DFT results

bare RuAl(110), surface Ru atom (bonded to 6 Al and 4 Ru, and to Br of the adsorbate; 0.1 Å above the adsorbate-free surface's top heavy atom; one of 4 alike) beside intact adsorbed TiBr4, coverage 1.00 per nm² by r2SCAN+rVV10 (remark: partly dissociated, with a bond stretched by over 18%; at best metastable, as a reacted form is lower) -> smallest bond length d(Ru–Al) 2.57 Å, Ru-Al bond length (max) 2.61 Å, d_min(Ru–Ru) 2.97 Å, d_max(Ru–Ru) 3.00 Å, d(Ru–Br_ads) 2.74 Å